Task: estimate the OFR2 result for perovskite AlTi3C.
Answer: density of states within about 0.4 eV of the Fermi level 0.685 states/eV per atom

Q: What does r²SCAN+SOC give for BiSn3Ag4Ba2 in P-4m2?
A: The density of states within about 0.4 eV of the Fermi level is 0.441 states/eV per atom.

Task: estimate the v2-sregTM result for Al3Ta5 in Fmmm.
Answer: density of states within about 0.4 eV of the Fermi level 0.505 states/eV per atom

Task: estimate the HSE06 result for a titanium atom occupying a silicon lattice site (Ti_Si) in α-FeSi2 (1 in every 16 substituted) (remark: doubtful: the run may have ended in a false, metastable or unconverged electronic or spin state).
Answer: density of states within about 0.4 eV of the Fermi level 0.257 states/eV per atom

Task: estimate the PBEsol result for a barium atom occupying a calcium lattice site (Ba_Ca) in α-ThSi2-type CaSi2 (1 in every 10 substituted).
Answer: density of states within about 0.4 eV of the Fermi level 0.285 states/eV per atom

Task: estimate the PBEsol result for a tin atom occupying a silicon lattice site (Sn_Si) in Pd5Y2Si2 in P4/mmm (1 in every 8 substituted).
Answer: density of states within about 0.4 eV of the Fermi level 0.354 states/eV per atom

Q: What does PBEsol give for Ta4Mn6NiAu in P-3m1?
A: The density of states within about 0.4 eV of the Fermi level is 0.966 states/eV per atom, the shear modulus (Hill average) is 117.6 GPa, the Young's modulus (Hill average) is 307.8 GPa, the highest zone-centre vibration of the computed cell is 331.0 cm⁻¹, the energy of mixing from Ta2Mn3Au and Ta2Mn3Ni in the P63/mmc structure is 7.147 meV/atom and the Poisson's ratio (Hill average) is 0.309.

Q: What does HSE06 give for a tungsten atom occupying a tantalum lattice site (W_Ta) in ZnNi6Ta in P4/mmm (1 in every 4 substituted)?
A: The density of states within about 0.4 eV of the Fermi level is 0.446 states/eV per atom.

Task: estimate the HISS+SOC result for a neutral aluminum vacancy (V_Al) (14-fold site) in Al3PtRu2 in Cmmm (cell size N_atoms = 24).
Answer: density of states within about 0.4 eV of the Fermi level 0.312 states/eV per atom

Task: estimate the vdW-DF2 result for ScPtGa in P-6m2.
Answer: density of states within about 0.4 eV of the Fermi level 0.625 states/eV per atom

Q: What does PBEsol give for a selenium atom occupying an oxygen lattice site (Se_O) (4-fold site) in T′-CuLa2O4 (1 in every 20 substituted)?
A: The density of states within about 0.4 eV of the Fermi level is 0.283 states/eV per atom.

Q: What does PBEsol give for a niobium atom occupying a zirconium lattice site (Nb_Zr) in PdZrAs in P31m (1 in every 9 substituted)?
A: The density of states within about 0.4 eV of the Fermi level is 0.593 states/eV per atom.

Q: What does r²SCAN give for the neutral calcium self-interstitial (Ca_i) in In8Mg3Ca3 in C2/m (cell size N_atoms = 28)?
A: The density of states within about 0.4 eV of the Fermi level is 0.361 states/eV per atom.

Task: estimate the LDA result for a bromine atom occupying a sulfur lattice site (Br_S) (site 2 of 7) in Mo2Nb2S7Se in Pm (1 in every 14 substituted).
Answer: density of states within about 0.4 eV of the Fermi level 0.455 states/eV per atom

Task: estimate the PBEsol result for an arsenic atom occupying a silicon lattice site (As_Si) in Ni2HfSi2 in I4/mmm (1 in every 18 substituted).
Answer: density of states within about 0.4 eV of the Fermi level 0.522 states/eV per atom

Q: What does MVS give for Al2Ni9Mo in P4/mmm?
A: The density of states within about 0.4 eV of the Fermi level is 0.630 states/eV per atom.